Compound  Case  Method  Remark  Mole fraction (at the temperature where the vapor pressure is 1 Torr)
gaseous In2(C7H17N2O)2(Me)4 in the saturated vapor over solid In2(C7H17N2O)2(Me)4 (C7H17N2O has SMILES CN(C)CC([O-])CN(C)C)  molecular crystal, space group P-1, 1 formula unit per primitive cell, an ordered model of a disordered crystal  r2SCAN+rVV10//rev-vdW-DF2  the same calculation in rev-vdW-DF2 missed its lab check on differences between like compounds; melting and decomposition are ignored; a very soft mode may overstate the entropy and pressure  0.98